## rhombohedral Ni2PbPtO6 [#146], Pb-site Nb, 1 in 4
DFT-PBEsol results
density of states within about 0.4 eV of the Fermi level: 0.314 states/eV per atom
spin polarisation near the Fermi level: 17.03 %
largest spin moment on one atom: 1.329 μB

## Mo2Te2SeS, two-dimensional structure
DFT-r2SCAN results
energy of mixing from Mo2SeS3 and Mo2Te3Se as such sheets: 4.747 meV/atom